formula & space group & case & functional & energy per atom referenced to the P3m1 structure [meV atom⁻¹] \\
\hline
2H-carborundum & P63mc, #186 & starting prototype: wurtzite & Tersoff (force field) & 0.00 \\